Computed values

Crystal; System; Functional; Remark; Quadrupole coupling C_Q of ⁷¹Ga [MHz]
amorphous multicomponent oxide with In, Ga and Zn cations in a mole ratio of 1:2:1; Ga atom (bonded to 4 O at 1.82 to 1.87 Å) (the lower in coupling of 2 such), defect-free, quenched sample 3; r2SCAN with semicore states; "such values missed their lab check; a learned potential made the glass"; -11.3